Simulation summary

Within r2SCAN meta-GGA, the (11-20) surface of PbFCl [P63/mmc, hexagonal] (8.5 Å film) is found to have a surface energy per unit area of 0.30 J/m^2.
Within DFT (PBE), the (001) surface of BaSi [Cmcm] (6.2 Å film) is found to have a surface energy per unit area of 0.57 J/m^2.
Within PET-OMAD-S (machine-learned potential), the (11-20) surface of hexagonal close-packed titanium (10.3 Å film) is found to have a surface energy per unit area of 2.00 J/m^2. Experiment gives Ti (P63/mmc) a mean surface energy of 1.7 J/m².
Within DFT (PBE), the (010) surface of TaNbP2 [Cm] (8.3 Å film) is found to have a surface energy per unit area of 2.72 J/m^2.
The (11-20) surface of CSi3 [P3m1] (5.1 Å film) was studied in MACE-MPA-0 (machine-learned potential), where its surface energy per unit area equals 1.02 J/m^2.
Within LAK, the (110) surface of tetragonal calcium dicarbide (16.2 Å film) (remark: doubtful: it includes the strain energy of another functional's geometry) is found to have a surface energy per unit area of 0.47 J/m^2.
Within DFT (PBEsol), the (110) surface of L10 TiGa (3.9 Å film) is found to have a surface energy per unit area of 1.72 J/m^2.
The (110) surface of zinc blende gallium monophosphide (11.7 Å film) was studied in PBEsol+D3(BJ) (remark: doubtful: it includes the strain energy of another functional's geometry), where its surface energy per unit area equals 1.18 J/m^2. In experiments on it, the surface energy is 1.9 J/m² (zinc-blende, (110) face).
Within DFT (PBE), the (001) surface of ullmannite-type PdSbS (6.3 Å film) is found to have a surface energy per unit area of 0.45 J/m^2.
The (110) surface of cesium silicofluoride [Fm-3m, cubic] (6.3 Å film) was studied in PET-MAD-S 1.6 (machine-learned potential), where its surface energy per unit area equals 0.21 J/m^2.
Within DFT-LDA, the (10-10) surface of Fe2Ni [P-3m1, trigonal] (13.5 Å film) is found to have a surface energy per unit area of 2.84 J/m^2.
The (100) surface of HfWO4 [Pmn21] (9.1 Å film) was studied in PET-MAD-S 1.6 (machine-learned potential), where its surface energy per unit area equals 1.23 J/m^2.
Within SevenNet-0 (machine-learned potential), the (001) surface of ε-iron monosilicide [P213, cubic] (4.4 Å film) is found to have a surface energy per unit area of 1.92 J/m^2.
Within PET-OMat-S (machine-learned potential), the (11-20) surface of TlIn [R-3m] (5.2 Å film) is found to have a surface energy per unit area of 0.34 J/m^2.
The (110) surface of TiTaSi4 [F222, orthorhombic] (4.1 Å film) was studied in DFT-LDA (remark: doubtful: it includes the strain energy of another functional's geometry), where its surface energy per unit area equals 2.38 J/m^2.
The (11-20) surface of zinc silicon nitride [R3m, rhombohedral] (7.6 Å film) was studied in optB88-vdW (remark: doubtful: it includes the strain energy of another functional's geometry), where its surface energy per unit area equals 1.49 J/m^2.
The (010) surface of Ag2CuSn [P21/m, monoclinic] (6.9 Å film) was studied in PET-OMAD-S (machine-learned potential), where its surface energy per unit area equals 0.85 J/m^2.
The (100) surface of KLaTi2O6 [I-42m, tetragonal] (5.5 Å film) was studied in MACE-MPA-0+D3(BJ) (machine-learned potential), where its surface energy per unit area equals 1.08 J/m^2.
Within DFT-LDA, the (001) surface of PdNiSi2 [P21/m, monoclinic] (17.8 Å film) (remark: doubtful: it includes the strain energy of another functional's geometry) is found to have a surface energy per unit area of 1.96 J/m^2.
Within DFT (PBEsol), the (11-20) surface of Cu2SeBr [R3m, rhombohedral] (7.7 Å film) is found to have a surface energy per unit area of 0.31 J/m^2.
Within r2SCAN meta-GGA, the (010) surface of YIn2GaN4 [Cm, monoclinic] (7.1 Å film) is found to have a surface energy per unit area of 1.26 J/m^2.
Within DFT (PBEsol), the (111) surface of vacancy-ordered double perovskite cesium hexaiodotellurate(IV) (6.7 Å film) is found to have a surface energy per unit area of 0.06 J/m^2.
Within SevenNet-0 (machine-learned potential), the (001) surface of α-MoSi2 [I4/mmm] (3.9 Å film) is found to have a surface energy per unit area of 1.57 J/m^2.
Within r2SCAN meta-GGA, the (10-10) surface of zirconium(III) nitride [P63/mmc, hexagonal] (11.0 Å film) (remark: doubtful: it includes the strain energy of another functional's geometry) is found to have a surface energy per unit area of 1.68 J/m^2.
Within PBE+D3, the (11-20) surface of CdHgSSe [R3m, rhombohedral] (8.4 Å film) (remark: doubtful: it includes the strain energy of another functional's geometry) is found to have a surface energy per unit area of 0.40 J/m^2.
Within revPBE+D3(BJ), the (11-20) surface of In2GaSbAs2 [P3m1, trigonal] (6.6 Å film) (remark: doubtful: it includes the strain energy of another functional's geometry) is found to have a surface energy per unit area of 0.75 J/m^2.
The (111) surface of fcc gold (11.8 Å film) was studied in SevenNet-0 (machine-learned potential), where its surface energy per unit area equals 0.72 J/m^2. As measured, Au (fcc, Fm-3m) has a mean surface energy of 1.4 J/m².
The (10-10) surface of TiCoSi [P-62m] (5.2 Å film) was studied in r2SCAN meta-GGA (remark: doubtful: it includes the strain energy of another functional's geometry), where its surface energy per unit area equals 3.08 J/m^2.
Within SevenNet-l3i5+D3(BJ) (machine-learned potential), the (0001) surface of α-quartz silicon(IV) oxide [P3121, trigonal] (9.1 Å film) is found to have a surface energy per unit area of 2.41 J/m^2. As measured, SiO2 (quartz, P3121) has a mean surface energy of 0.78 J/m² (powder).
Within MACE-MPA-0 (machine-learned potential), the (010) surface of Pd2GeSi [Pmc21, orthorhombic] (18.8 Å film) is found to have a surface energy per unit area of 1.37 J/m^2.
The (11-20) surface of gray antimony (Sb) (4.4 Å film) was studied in DFT (PBE), where its surface energy per unit area equals 0.24 J/m^2.
Within LAK, the (110) surface of B3 aluminium arsenide (22.3 Å film) (remark: doubtful: it includes the strain energy of another functional's geometry) is found to have a surface energy per unit area of 0.89 J/m^2.